tetragonal Zn₂Au₂La in I4/mmm
functional: HSE
calculated band gap: 0.00 eV

monoclinic Zn₄IrMn in C2/m
functional: GGA-PBEsol
transverse speed of sound in a polycrystal: 2.717 km/s
elastic Debye temperature: 380.0 K

CaB2S4 in I4/m
functional: PET-MAD-S 1.6 (machine-learned potential)
lowest optical phonon at the zone centre (negative if imaginary): -109.6 cm⁻¹

HfSn3SSe7 in P3m1
functional: rVV10
energy of formation: -0.56 eV per atom

rhombohedral MoTaSi₂ in R3̄m
functional: r²SCAN
lattice constant a: 3.595 Å
lattice constant c: 17.38 Å
density: 8.532 g/cm³
mean distance to the nearest neighbour: 2.515 Å

MnFe5Co2 in I4/mmm
functional: GGA-PBEsol
calculated band gap: 0.00 eV

orthorhombic Al₂InAs₃ in Imm2, +2% strain along the [001] axis, no transverse cell relaxation
functional: GGA-PBEsol
mean electron mass: 0.06 electron masses

trigonal Co₃Fe₂Ge in P3̄m1
functional: MS1
density of states within about 0.4 eV of the Fermi level: 0.436 states/eV per atom
spin polarisation near the Fermi level: -26.78 %
largest spin moment on one atom: 3.054 μB

orthorhombic Ni₂PdPtFe₄ in Cmmm, external pressure of 2.5 GPa
functional: TASK
net moment: 1.80 μB per atom

monoclinic Ir₃ZrGe₂Si₂ in Pm
functional: MACE-MPA-0 (machine-learned potential)
shear modulus (Hill average): 42.62 GPa
Young's modulus (Hill average): 115.7 GPa
Poisson's ratio (Hill average): 0.357
longitudinal speed of sound in a polycrystal: 4.243 km/s
transverse speed of sound in a polycrystal: 2.000 km/s
elastic Debye temperature: 260.9 K

monoclinic Be₃Hg₂Se₃Te₂ in Cm, uniaxial strain ∥ [010]: +1%
functional: r²SCAN
mean electron mass: 0.15 electron masses

monoclinic PbNiNa₂O₄ in P2/m
functional: CHGNet 0.3.0 (machine-learned potential)
shear modulus (Hill average): 34.54 GPa
Young's modulus (Hill average): 90.40 GPa
Poisson's ratio (Hill average): 0.308
longitudinal speed of sound in a polycrystal: 4.461 km/s
transverse speed of sound in a polycrystal: 2.348 km/s
elastic Debye temperature: 337.2 K